DFT-PBEsol run on Na5NpO6 (C2/m, No. 12), neutral oxygen-site vacancy (site 2 of 2), 36-atom cell, from the pure elements finished: energy of formation = 3.28 eV
DFT-r2SCAN run on Ta2Pt9In (P4/mmm, No. 123), zirconium at the tantalum position, 1 in 4 finished: ΔE_sub = -1.99 eV
DFT-PBEsol run on MnCo2Bi3S6 (C2/m, No. 12) finished: density ρ = 7.021 g/cm³, mean nearest-neighbor separation = 2.390 Å, cell length a = 5.851 Å, cell parameter along the b axis = 10.14 Å, c-axis lattice parameter = 8.156 Å, ∠(a, c) of the conventional cell = 104.1 °
vdW-DF-cx run on IrP2 (P21/c, No. 14), iron at the iridium position, 1 in 12 finished: calculated largest spacing between adjacent energy levels near the Fermi level = 0.642 eV, calculated energy of the lowest unoccupied state relative to the highest occupied state = 0.000 eV [expt.: undoped IrP2 (P21/c): optical gap 1.1 eV (298 K)]